Ba6SiGeO10 (I-42m), -1% biaxial strain in the (110) plane
functional: DFT-r2SCAN
remark: doubtful
hole mass (harmonic mean over directions): 1.198 m_e

Li3GeC2 (Imm2)
functional: DFT-PBE
remark: doubtful
hole mass (harmonic mean over directions): 0.981 m_e

half-Heusler TiPtGe
functional: DFT-PBEsol
hole mass (harmonic mean over directions): 0.644 m_e

KNaTa2O6 (P4/mmm)
functional: DFT-PBE
remark: doubtful
hole mass (harmonic mean over directions): 1.596 m_e

Zn2HfSnO6 (R3), +1.2% biaxial strain in the (11-20) plane
functional: DFT-PBEsol
remark: doubtful
hole mass (harmonic mean over directions): 4.057 m_e

Ge3SiO8 (C2)
functional: DFT (LDA)
hole mass (harmonic mean over directions): 2.403 m_e

WMoS2Se2 (Pm)
functional: GFN1-xTB (tight binding)
hole mass (harmonic mean over directions): 0.997 m_e

InGaAl2N4 (P3m1)
functional: DFT-PBE
hole mass (harmonic mean over directions): 0.646 m_e

HfPtS4 (P2/m)
functional: rev-vdW-DF2
remark: doubtful
hole mass (harmonic mean over directions): 0.664 m_e

cubic barium titanate, +0.5% uniaxial strain along [110]
functional: DFT-PBEsol
remark: doubtful
hole mass (harmonic mean over directions): 1.146 m_e

H2CdSnO4 (Pm), on the lattice of H2CdGeO4
functional: DFT-PBEsol
hole mass (harmonic mean over directions): 1.728 m_e

Sc2Ge2S5 (P-3m1)
functional: DFT-r2SCAN
hole mass (harmonic mean over directions): 0.378 m_e

h-BN (P63/mmc), -1.5% biaxial strain in the (0001) plane
functional: DFT (LDA)
remark: doubtful
hole mass (harmonic mean over directions): 0.902 m_e

Hf3Si3N8 (C2)
functional: DFT-PBE
remark: doubtful
hole mass (harmonic mean over directions): 1.405 m_e

In2GaAlO6 (Cm), +6.75% shear strain between [100] and [010]
functional: optB88-vdW
remark: doubtful
hole mass (harmonic mean over directions): 2.561 m_e

scandium niobate (P-4m2)
functional: SCAN
hole mass (harmonic mean over directions): 1.270 m_e

AlBiSc2O6 (R32)
functional: DFT-r2SCAN
hole mass (harmonic mean over directions): 3.903 m_e

Ta3VO10 (Pm)
functional: DFT-PBEsol
hole mass (harmonic mean over directions): 1.827 m_e

ScCu2InO4 (P-3m1)
functional: DFT-PBEsol
remark: doubtful
hole mass (harmonic mean over directions): 2.659 m_e

scandium aluminate (C2/m)
functional: DFT-PBEsol
hole mass (harmonic mean over directions): 2.215 m_e

Al2Zr2O7 (C2/m), at 8 GPa
functional: DFT (LDA)
hole mass (harmonic mean over directions): 1.571 m_e

potassium diiodoargentate (P-3m1)
functional: DFT (LDA)
hole mass (harmonic mean over directions): 0.709 m_e

Hf2TiSnS8 (Cm), +1.5% biaxial strain in the (100) plane
functional: PBE+D3(BJ)
remark: doubtful: the gap is so narrow that the bands may be inverted
hole mass (harmonic mean over directions): 0.655 m_e

SnGeTe2 (R-3m)
functional: DFT-PBE
remark: doubtful: the gap is so narrow that the bands may be inverted
hole mass (harmonic mean over directions): 0.038 m_e